[r²SCAN] TiPd₅Zn₄ (P4/mmm): ΔHf = -0.59 eV/atom
[r²SCAN] Cu₂AuIn (Pmmn): density of states at the Fermi level = 0.29 per eV per atom